Calculated properties

r2SCAN meta-GGA run on GaAs (space group F-43m), Sb substituting for As at the Ga core of the Lomer edge dislocation, Burgers vector 1/2⟨110⟩, line along ⟨110⟩, glide plane (001), core structure: 5/7 ring, one defect per 16.0 Å of line (remark: the crystal between the cell's cores is strongly sheared) finished: nearest-neighbour distance of Sb in the bulk, charge state 0 = 2.59 Å, Löwdin charge of Sb in the bulk, charge state 0 = 0.22 e, relaxation volume in the bulk, charge state 0 = 11.3 Å3
r2SCAN meta-GGA run on excess Sb atom in non-crystalline La₂O₃, defect charge +5, energetically preferred site of each cell, arithmetic mean over cells (remark: this method missed its lab check; a learned potential made the glass; charge or spin leaves the guest in some cells; an electronic state is unsure) finished: minimum interatomic distance to Sb = 1.97 Å